Calculated properties

Pbam PbZrO3 (100)/Pnma SrZrO3 (001) interface, coincidence cell 3 by r²SCAN+rVV10 => separation work 0.970 J m-2, shortest nearest-neighbor distance across the interface 2.06 Å, potential step due to the interface dipole 0.230 eV
Pnma PdGe (111)/R-3m Y2C (0001) interface by r²SCAN+rVV10 => separation work 2.93 J m-2, shortest nearest-neighbor distance across the interface 2.67 Å, contact potential difference Φ(film) − Φ(substrate) 0.465 eV
Fm-3m TaC (100)/Cmcm NiB (010) interface by r²SCAN+rVV10 => separation work 1.90 J m-2, shortest nearest-neighbor distance across the interface 1.88 Å, contact potential difference Φ(film) − Φ(substrate) -1.61 eV
R-3m SmSI(0001) on I4/mcm SrS2(100) by r²SCAN+rVV10 => separation work 0.247 J m-2, shortest nearest-neighbor distance across the interface 3.57 Å, potential step due to the interface dipole -0.392 eV
P-6m2 MoP (10-11)/I-43m Pd16S7 (110) interface by r²SCAN+rVV10 => separation work 3.16 J m-2, shortest nearest-neighbor distance across the interface 2.28 Å, contact potential difference Φ(film) − Φ(substrate) -0.688 eV
HfSiO4 (100) with a Ru (0001) overlayer by r²SCAN+rVV10 (remark: this method failed a lab check: a work of adhesion's change between two substrates) => ideal work of separation (W_sep) 1.26 J m-2, work of adhesion (capped at twice the metal surface energy) 1.26 J m-2, wetting angle θ 128 deg
P4/nmm TaMoN(001) on Pnma TiB(001) by r²SCAN+rVV10 => separation work 3.90 J m-2, shortest nearest-neighbor distance across the interface 1.97 Å, contact potential difference Φ(film) − Φ(substrate) -0.923 eV
F-43m InSb (100)/Fm-3m NaI (100) interface by r²SCAN+rVV10 => separation work 0.395 J m-2, shortest nearest-neighbor distance across the interface 3.23 Å, potential step due to the interface dipole 0.746 eV